compound; symmetry; system; method; remark; substitution energy [eV]
trigonal In3AlN3As; P3m1; S_As, 1 in 4; MS1; doubtful: it includes the strain energy of another functional's geometry; -1.57
2H-TaSe2; P6_3/mmc; Ga_Ta, 1 in 8; vdW-DF; doubtful: it includes the strain energy of another functional's geometry; 2.58
monoclinic Ga4Al3N3P4; Cm; S_N (next to 4 Al), 1 in 9; MACE-MPA-0 (machine-learned potential); -; -0.20
tetragonal Ge3Si5; I-42m; P_Ge (site 1 of 2), 1 in 12; r²SCAN; -; 0.37